Computed values

crystal; space group; system; experiment; functional; result
Li2Pd3; P63/mmc; spin-orbit: if heavy; -; phonons alone in r²SCAN, at 300 K; "resistivity due to phonon scattering at 300 K, calculated with the r2SCAN functional and any correction for spin-orbit interaction 5.19 μΩ·cm; r2SCAN electron mean free path at 300 K, including any spin-orbit correction 21.0 nm"
Tl₄PbTe₃; I4/mcm, No. 140; -; -; r²SCAN+rVV10; "shear modulus μ 18 GPa; Young's modulus 46 GPa"
CuBe₁₈BSe₂₀; P4̄2m, No. 111; temperature: 300; -; r2SCAN; "lattice thermal conductivity along [001] at 300 K obtained by solving the BTE with r2SCAN force constants 25.35 W/(m·K); increase in κ_L from natural abundance to isotopically pure at 300 K in r2SCAN 36.0 %"
CsInO₂; Pbca, No. 61; -; -; r²SCAN+rVV10; bulk modulus B_0 50 GPa
barium cerate; Pnma, No. 62; -; band gap = 3.2 eV (perovskite); HSE06; computed energy band gap 4.13 eV
Cu₃Au₃Ta₂Te₈; R3m, No. 160; temperature: 600, bands: hse06, carriers: electrons, doping: 19; -; phonons at Γ and the response to a field (r²SCAN); "static permittivity entered in the AMSET transport calculation 9.5; ħω_po 12 meV"
lutetium tungstate; Pba2, No. 32; -; -; r²SCANh; formation energy per atom -2.80 eV/atom
(SF3)(BF4); I23; (111) surface; -; r²SCAN+rVV10; surface formation energy 0.04 J/m^2
LiCaBiN₂; Pmmm, No. 47; -; -; r2SCAN; "ρ_calc 4.64 g/cm^3; ΔE vs. competing phases 130 meV/atom; E_coh 3.56 eV/atom; N(E_F) 0.38 per eV per atom"
Ti₅ON₄; I4/m, No. 87; -; -; linear response in PBEsol; λ 0.65
Nd₄TaN₅; C2/m, No. 12; (100) surface; -; r2SCAN; work function φ 3.00 eV
barium metasilicate; P1̄, No. 2; -; BaSiO3 (P212121): density = 4.4 g/cm³ (given as specific gravity); r2SCAN; "ρ_calc 4.37 g/cm^3; ΔE vs. competing phases 28 meV/atom; E_coh 6.26 eV/atom"
TiCuGe; Pnma, No. 62; -; -; r²SCAN+rVV10; net spin moment 0.00 μ_B/atom
CaFeF₅; P2₁/c, No. 14; -; -; r²SCAN+U; net spin moment 0.00 μ_B/atom
Dy₂CdTe₄; Fd3̄m, No. 227; -; -; r²SCAN+rVV10; formation energy per atom -1.32 eV/atom
ZnCoRhO₄; Imma, No. 74; -; -; HSE06; computed energy band gap 2.55 eV
rutile-type ruthenium dioxide; -; (101) surface; RuO2 (tetragonal, P42/mnm): work function = 5.2 eV; r2SCAN; work function φ 5.31 eV
InSnBi; P6₃/mmc, No. 194; (213̄1) surface; -; r²SCAN+rVV10; surface formation energy 0.49 J/m^2
BAsSe₃; C2/m, No. 12; -; -; r²SCAN+rVV10; "shear modulus μ 18 GPa; Young's modulus 44 GPa"
NaScS₂; P3̄m1, No. 164; temperature: 300, grain: 20; -; Boltzmann equation in PET-MAD, on a structure that the potential relaxed and DFT didn't; "coherence (tunnelling) conductivity normalised to total κ_L at 300 K (BTE, MLIP force constants) 2.09 %; τ_4ph⁻¹/τ_tot⁻¹ for heat-carrying phonons at T = 300 K (machine-learned potential, Boltzmann equation) 11.5 %; thermal-conductivity-weighted median phonon mean free path at 300 K from the BTE with a machine-learning interatomic potential 13.6 nm; κ_lat (a axis, 300 K, MLIP-BTE) 8.07 W/(m·K); MLIP-based phonon thermal conductivity in the b direction at 300 K from Boltzmann transport theory 8.07 W/(m·K); lattice thermal conductivity along the c axis at 300 K (BTE, MLIP) 2.82 W/(m·K)"
ScAl₂N₃; Pmn2₁, No. 31; -; -; an optimally tuned hybrid (PBE-based); "computed energy difference ΔE_g between the smallest direct and fundamental band gaps using the optimally tuned (OT) hybrid 0.44 eV; tuned fraction of short-range exact exchange 23.0 %; position variance ⟨r²⟩ − ⟨r⟩² of the tuning Wannier function 1.54 Å²"
Ti₃VRu; R3m, No. 160; -; -; r2SCAN; bulk modulus B_0 155 GPa
Ni₂Te; P6₃/mmc, No. 194; -; -; r2SCAN; bulk modulus B_0 124 GPa
Li₆MoNiAs₄; I222, No. 23; -; -; r²SCAN+rVV10; formation energy per atom -0.60 eV/atom